LaFeF6(001) in Fm-3m, 12.8 Å slab by PBEsol+DMFT -> long-time d-shell moment in the paramagnet (maximum over sites) 4.812 μ_B, max. instantaneous d moment 4.830 μ_B
Sn5Te7 in P-3m1, bromine at the tellurium position (BrTe) (site 1 of 4), 1/21 substitution by PET-OMAD-S (machine-learned potential) (remark: doubtful: it includes the strain energy of another functional's geometry) -> ΔE_sub -0.87 eV